Computed values

Within PBEsol on HSE06 geometries, the (N_O–Li_Zn) defect complex in indium gallium zinc oxide in P2/m (Ga and Zn ordered in rows, charge -1, spin 1/2, on the O site with 2 Ga and 2 Zn at a mean 2.03 Å, about Cs symmetry, nucleus: Zn with 1 N at 1.96 Å and 3 O at 1.98 to 2.05 Å, 1.96 Å from the atom with the most spin) is found to have an eQV_zz/h (⁶⁷Zn) of -15.3 MHz and a net unpaired spin inside the atomic Voronoi polyhedron of 0.010 electrons. Within r2SCAN meta-GGA, wurtzite AlN with Lu on 16.7% of the cation sites ((0001) film at -1% biaxial strain, one quasi-random Al40Lu8N48 cell, lowest unconstrained path found for polarization reversal in 48 formula units) (remark: not checked against measurements) is found to have a ferroelectric switching energy barrier of 69.3 meV per formula unit. the aqueous cleavage of the Ge-Ge bond of Ge(OGeH3)3-GeH3 (a cluster model of germanium under its native oxide) by OH⁻ (3 further explicit waters, etchant at 1 mol/L, associative path) was studied in B3LYP-D4/C-PCM (remark: this method missed its lab check; ωB97M-V's barriers for Ge and SiGe are far above those from measured etch rates), where its free-energy increase ΔG at 25 °C between the two states identified by ωB97M-V as setting the barrier equals 84.1 kJ/mol. Within rev-vdW-DF2, a single B-for-Mo substitution 1.1 Å under the terminating Si plane of tetragonal MoSi2(112) (B relaxes off the site) (remark: metastable, as a structure with a displaced host atom lies lower) is found to have a height of B relative to the top atomic plane of the clean surface of -1.85 Å, a distance of B from the ideal lattice position of 1.09 Å, a distance between B and the closest Si atom of 2.04 Å, a distance between B and the closest Mo atom of 2.31 Å, a Bader charge on B of -1.36 e and a Δr_max (host atoms) of 1.19 Å. Rh on Zr's site in monoclinic ZrO2 in P21/c (net spin 3 μB at charge +2 and 2 μB at charge +1) was studied in HSE06 hybrid DFT (remark: the same atoms are lower as another defect; the host also self-traps holes; from an extrapolated curve; such barriers missed their lab check, and real ones can be far lower), where its Marcus hole-capture barrier, q = +1 equals 0.09 eV. gaseous Sn(OtBu)3⁻ (singlet, anion of: tris(tert-butoxo)tin) was studied in ωB97X-D3(BJ), where its shortest centre–ligand Sn–O bond distance equals 2.045 Å, its longest Sn–O distance from the central atom to a ligand equals 2.087 Å, its min ∠O-Sn-O equals 91 deg and its ∠(O–Sn–O)_max equals 98 deg. the PH + F⁻ channel of DEA to gaseous PHF was studied in PBE0-D3(BJ)//ωB97X-D3(BJ) (remark: not checked against measurements), where its reaction threshold energy from thermochemistry at 0 K equals 1.39 eV. the reaction Ta(C2H5)(CH3)3Cl* → Ta(C2H4)(CH3)3Cl* + H* on Al-terminated Al3Ta(110) was studied in RPBE//rev-vdW-DF2 (remark: the barrier may be far too high, as the path may not begin at the reactant's lowest pose; further bonds break past the saddle), where its transition-state energy relative to the adsorbed reactant equals 0.88 eV. Within r2SCAN+rVV10, perovskite-type CaTiO3 in which aluminum replaces 1 of the titanium atoms and fluorine replaces 1 of the oxygen atoms in 8 formula units (lowest arrangement found, stress-free, space group P1) (remark: not checked against measurements) is found to have a calculated electronic band gap of 2.68 eV. Within r2SCAN + T-matrix and Boltzmann transport, H on O's site in monoclinic HfO2 in P21/c (threefold O site, charge +1, no free-carrier scattering, 1e20 defects/cm³, averaged over directions) (remark: this method missed its lab check on dopants that give free carriers; the defect's scattering is probably a little low; the host's anharmonic force constants fit less well than usual) is found to have a relative reduction in κ_ph (300 K) of 7.6 % and an additional thermal resistivity at 300 K of 6.3 m K/kW. Mo(CO)6 adsorbed on amorphous SiO2 with 4.1 F per nm² (1.45 nm² cell) was studied in transition-state theory on ωB97M-V//r2SCAN+rVV10 (remark: not checked against measurements; one patch of a glass that a learned potential made; the slab has a lower form), where its activation energy for molecular desorption from the Arrhenius equation at 250 °C equals 0.56 eV, its log10 of the rate coefficient for molecular desorption in s⁻¹ at 150 °C equals 10.4, its log10 of the rate coefficient for molecular desorption in s⁻¹ at 250 °C equals 11.7 and its log10 of the rate coefficient for molecular desorption in s⁻¹ at 350 °C equals 12.6. Within r2SCAN+rVV10, GaN (wurtzite), Li content 4.17% and Si content 8.33% of cation sites (stress-free, one quasi-random Ga42Si4Li2N48 cell, single domain) (remark: not checked against measurements) is found to have a piezoelectric stress coefficient e33 of 0.80 C/m2, a piezoelectric stress coefficient e31 of -0.42 C/m2, a piezoelectric stress coefficient e15 of -0.30 C/m2 and an effective piezoelectric stress coefficient e31,f of a clamped film of -0.62 C/m2. Within r2SCAN-D4/SMD//B3LYP-D4, the aqueous Ga(OH)2(H2O)-AsH2 + H3PO4 reaction (Ga–As cleavage, GaAs cluster model) (3 further explicit waters, etchant at 1 mol/L, a path on which the metal first binds the new group) (remark: this method missed its lab check; the metal has fewer neighbors than in many solids, so may react far more easily than its film; the metal may hold too few waters; ωB97M-V's barriers on metals are below measured ones) is found to have an overall free-energy barrier ΔG‡ (25 °C, largest climb from the reactants or any earlier minimum) of 58.8 kJ/mol and a per-bond log10 TST rate (rate in s⁻¹) for 1 M etchant at T = 25 °C of 2.5. Within transition-state theory on optB88-vdW//r2SCAN+rVV10, the reaction O-H* + Hf(NMe2)4 → O-Hf(NMe2)3* + HNMe2 (Hf(NMe2)4 = tetrakis(dimethylamido)hafnium) at a full inhibitor layer of trimethoxy(propyl)silane (bound by Si(nPr)(OMe)3 + H* → SiC5H13O2* + CH4O; 2.0 per nm²), less one molecule per cell, on amorphous TiO2 film surface with an areal OH density of 4.1/nm² (1.46 nm² cell, gas at 10 Pa) (remark: not checked against measurements; from a constrained structure, not a true saddle; one patch of a glass that a learned potential made; with estimated vibrations) is found to have a log10 of the site-normalized net reaction rate in s⁻¹ at 150 °C, with competing channels neglected of 4.1, a log10 of the site-normalized net reaction rate in s⁻¹ at 250 °C, with competing channels neglected of 3.7 and a log10 of the site-normalized net reaction rate in s⁻¹ at 350 °C, with competing channels neglected of 2.3. Within r2SCAN ΔSCF on r2SCAN+rVV10 geometries, a C atom (in C8H24N4Ta; bonded to 3 H and N; one of 8 alike) of reacted Ta(NMe2)5 (split into C8H24N4Ta (on Rh) and C2H6N (on Rh)) on clean Rh(111) surface (coverage 1.01 per nm²) (remark: not checked against measurements; other products may be lower) is found to have an initial-state part of the C 1s shift (relative to C bonded to 3 H and N in gaseous Ta(NMe2)5, after adding the adsorbate-free surface's work function) of 1.76 eV. Within HSE06 hybrid DFT, an Al_Ga center in zincblende gallium(III) antimonide (neutral) is found to have an Al-Sb bond length (4 nearest Sb atoms) of 2.66 Å and an Al–Sb stretching force constant for the 4 nearest Sb neighbors of 5.6 eV/Å². a neutral In atom interacting with a neutral Cs atom in vacuum (lowest electronic state found) was studied in scalar-relativistic r2SCAN, where its excitation energy from the lowest to the next electron configuration found at 2.6 Å equals 0.88 eV, its excitation energy from the lowest to the next electron configuration found at 2.8 Å equals 0.56 eV and its excitation energy from the lowest to the next electron configuration found at 3 Å equals 0.28 eV. Within r2SCAN+rVV10, layered hexagonal AlN (layers constrained to be planar) with 16.7% of all cations replaced by Sc, exclusively in alternate basal planes (stress-free, Al40Sc8N48 cell) is found to have an a lattice parameter of 3.362 Å and a cell parameter c of 4.213 Å. the decomposition CH3CCH2* → CH3CCH* + H* over Al-terminated γ-TiAl(110) was studied in harmonic transition-state theory on r2SCAN+rVV10//rev-vdW-DF2 (remark: the same calculation in rev-vdW-DF2 missed its lab check on barriers; the slab's lower magnetic state isn't used), where its log10 of the forward rate constant in s⁻¹ at 200 °C equals 11.1, its log10 of the forward rate constant in s⁻¹ at 300 °C equals 11.5, its log10 of the forward rate constant in s⁻¹ at 400 °C equals 11.8 and its log₁₀(k_−1/s⁻¹), reverse step, per site with θ = 1 for each reacting adsorbate, T = 300 °C equals 3.3. Within rev-vdW-DF2, an ordered monolayer of the phosphonic acid C11H26NO3P (R-PO(OH)2 → RPO3H* + ½ H2, R = 11-aminoundecyl) on bare Cu(111) surface (3.64 molecules per nm², 1 per cell) (remark: this kind of calculation missed its lab check; such tilts were far too large) is found to have a tail-group tilt (from surface normal) of 53 deg. The recoil ejection of N from the surface of adsorbate-free AlN(10-10) (kick 50° from the outward normal at a random open azimuth to the N atom, which has 3 N-Al bonds to the surface and is outermost, 0.93 nm² cell at 0 K) was studied in RPBE on r2SCAN geometries (remark: not checked against measurements), where its E_removal (neutral N to infinite separation, unrelaxed) equals 8.42 eV. The band of the Si-H stretch of SiH bonded to four Si (one mode per cell) at the reacting site after the step SnH4(g) → SnH3* + H* (at an adatom and the nearest rest atom (bare Si and bare Si)) on clean Si(111)-2×2 with adatoms (1.5 nm² cell) was studied in DFT (PBEsol) (remark: the product may have lower forms), where its average bond length for the stretching mode equals 1.513 Å. Within r2SCAN+rVV10, the reaction Ti-O + H2O → Ti-OH + H-O of one molecule with one Ti-O bond in amorphous TiSi2O6 (at one 1.81 Å bond picked as typical, with the attacked Ti bonded to 4 O, and the leaving O to 1 Si and 1 Ti at an angle of 155° to the bond) (remark: barely checked against measurements; a learned potential made the glass; probably about 0.2 eV too low, to judge by coupled cluster on molecules; the search is unsure in glasses with a metal; the attacked bond doesn't fully break) is found to have an energy of the activated complex relative to the free gas and the bare glass of 0.26 eV. Within r2SCAN+rVV10, the reaction P=O + H2O → P(OH)-OH of one molecule with one P=O bond in phosphosilicate glass with one P to eight Si (modelled as Si32P4O74) (at one 1.45 Å bond picked for a low transition state and for a low product, with the attacked P bonded to 4 O, and the double bond's O to 1 P, with the molecule beside it, before it reacts) (remark: the glass is a bond-switching model) is found to have a net Bader charge of the phosphorus atom under attack of 3.76 e, a Bader charge of the double-bond O of -1.45 e, a Bader charge of the oxygen from the molecule of -1.30 e and an AIM charge on the hydrogen atom being transferred of 0.62 e. Within r2SCAN+rVV10//rev-vdW-DF2, the reaction cyclo[C(C(CH3)2)CHCHC(CH3)CHCH]* + O* → cyclo[C(C(CH2)(CH3))CHCHC(CH3)CHCH]* + OH* on Ru(10-11) (remark: the same calculation in rev-vdW-DF2 missed its lab check) is found to have an activation energy relative to the separately adsorbed reactants of 1.17 eV. Within HSE06 hybrid DFT, Cr on Ga's site in wurtzite GaN in P63mc (charge +1, spin 1, about C3v symmetry, nucleus: Ga with 4 N at 1.93 to 2.00 Å, 3.18 Å from the atom with the most spin, mean of 3 alike) (remark: the isotropic part lacks core polarization) is found to have a ⁶⁹Ga isotropic hyperfine coupling of 26.5 MHz and an axial hyperfine coupling constant b of ⁶⁹Ga (with A∥ = a + 2b) of 1.81 MHz. Within HSE06 on r2SCAN geometries, an O atom (bonded to 1 In and 3 Zn; 3.19 Å from the defect) at an O vacancy holding one H (charge +1; as H on metal; the missing O was bonded to 1 In, 1 Ga and 1 Zn; nearest metals Ga at 1.7 Å, Zn at 1.9 Å, In at 2.9 Å, Zn at 3.5 Å and Ga at 3.5 Å) in amorphous In-Ga-Zn-O (In:Ga:Zn = 1:2:1) (remark: such values missed their lab check; a learned potential made the glass; includes a lasting rearrangement of the glass) is found to have an oxygen-17 quadrupolar coupling C_Q of -1.75 MHz. Within r2SCAN + T-matrix and Boltzmann transport, an Al_Si center in β-trisilicon tetranitride in P63/m (charge -1, no free-carrier scattering, 1e20 defects/cm³, 300 K, relaxation-time approximation) (remark: this method missed its lab check on dopants that give free carriers; the defect's scattering is probably a little low; this method makes the pure crystal's conductivity far too high) is found to have a 50% accumulation frequency of the lattice thermal conductivity of 4.3 THz and a Λ_ph at 50% cumulative κ_ph of 320 nm. Within B2GP-PLYP-D3(BJ)//ωB97X-D3(BJ), the gas-phase ion-pair formation e⁻ + HfCp2F → HfCp2⁺ + F⁻ + e⁻ (remark: not checked against measurements) is found to have a reaction threshold energy from thermochemistry at 0 K of 8.78 eV. SiH2F2 adsorbate on NbSi2(10-12), Si-terminated was studied in optB88-vdW//rev-vdW-DF2 (remark: the same calculation in rev-vdW-DF2 missed its lab check; some starts fell apart, so it may be short-lived), where its E_ad (negative = bound) equals -0.71 eV and its reaction energy to form it from the gases HF, SiH4 and H2 equals -3.30 eV. Within LAK with a full core hole on r2SCAN geometries, an O atom (of a hydroxyl; neighbours Zn at 2.04 Å (which has 4 O), In at 2.13 Å (5 O), Zn at 2.36 Å (5 O); H at 0.971 Å; 0.97 Å from the defect) at interstitial H (charge +1; as a hydroxyl; nearest metals Zn at 2.4 Å, Zn at 2.5 Å, In at 2.6 Å, Zn at 2.7 Å and Zn at 3.0 Å) in amorphous In-Ga-Zn oxide (In:Ga:Zn = 1:3:2) (remark: such values missed their lab check; a learned potential made the glass) is found to have a defect-induced shift of the same atom's O K-edge onset of 1.72 eV and a shift in the center of gravity of the O K-edge absorption relative to the same atom without the defect of 0.60 eV. Co diffusing interstitially in tantalum diboride in P6/mmm was studied in PBEsol on r2SCAN geometries (remark: not checked against measurements), where its E_m in the (001) plane equals 2.88 eV, its 3D migration barrier equals 3.07 eV, its solution energy at the highest saddle point, relative to bulk Co equals 6.91 eV, its energy of the true interstitial relative to the lowest-energy configuration, in which it occupies a host site equals 2.65 eV and its interstitial migration energy E_m along a path that never takes a substitutional site equals 0.23 eV.